ZrMnAu2 in F-43m | r²SCAN | mean atomic volume: 17.6 Å³/atom
FeNiB in Fmmm | r²SCAN | mean atomic volume: 8.8 Å³/atom
NbFe6Ga5 in Cmmm | BEEF-vdW | mean atomic volume: 12.9 Å³/atom
chalcopyrite Ga2SbAs | r2SCAN+rVV10 | mean atomic volume: 25.3 Å³/atom